SiMe3(OMe) adsorbed on α-cristobalite SiO2(101) with 4.9 single silanols per nm², molecularly adsorbed at 0.61 per nm²
functional: HSE06-D3//r²SCAN+rVV10
remark: the same calculation in r2SCAN+rVV10 missed its lab check
adsorption energy (negative if bound): -0.90 eV

BMe3 adsorbed on bare Si(100), with buckled dimers (p(2×2)), coverage 0.85 per nm², intact
functional: ωB97M-V//r²SCAN+rVV10
remark: the same calculation in r2SCAN+rVV10 missed its lab check; at best metastable, as a reacted form is lower in r2SCAN+rVV10
adsorption energy (negative if bound): -0.57 eV